CaAu4Al4 [P42/nmc] | r2SCAN | colour CIELAB (L*): 84 | colour CIELAB (a*): 1 | colour CIELAB (b*): 5 | colour CIELAB (C*): 5
Ta6PtAl [Pm-3] | r2SCAN (remark: metallic, and in good metals electrons carry most of the heat) | bulk over shear modulus: 2.03 | longitudinal sound speed: 4.77 km/s | transverse sound speed: 2.60 km/s | mean sound speed: 2.90 km/s | Debye temperature: 334 K | minimum lattice thermal conductivity: 0.83 W/(m K)